Simulation summary

r²SCAN+U predicts that the (110) surface of ZnVP2O7 in P21/c (ending in O over O and ZnVO5) has an outer atoms move out from slab middle (O) of -0.07 Å.
r²SCAN+rVV10 predicts that the (101) surface of Cu2ZnGaTe4 in I-42m (ending in half a plane of Zn over Te) has an outer atoms move out from slab middle (Zn) of -1.95 Å.
r²SCAN+rVV10 gives the (001) surface of Sc2Te5O13 in P-1 (ending in Te (out of TeO) over O (out of TeO) and O) an outer atoms move out from slab middle (Te) of -0.11 Å.
r2SCAN gives orthorhombic CaTa₂O₆(010) surface (outermost layer a half layer of CaO₂, subsurface O) an outer atoms move out from slab middle (Ca) of -0.13 Å and an outer atoms move out from slab middle (O) of 0.01 Å.
r2SCAN predicts that rock-salt DySe(110) surface (outermost layer a half layer of DySe, subsurface DySe) has an outer atoms move out from slab middle (Dy) of -0.38 Å and an outer atoms move out from slab middle (Se) of 0.15 Å.
r2SCAN predicts that orthorhombic AgGaS₂(100) surface (outermost layer S, subsurface Ag) has an outer atoms move out from slab middle (S) of 0.28 Å.
r²SCAN+rVV10 gives the (001) surface of KAgSe in P4/nmm (ending in K over Se) an outer atoms move out from slab middle (K) of -0.01 Å.
r2SCAN gives Rb₂UO₄(001) surface in I4/mmm (outermost layer Rb, subsurface O) an outer atoms move out from slab middle (Rb) of -0.03 Å.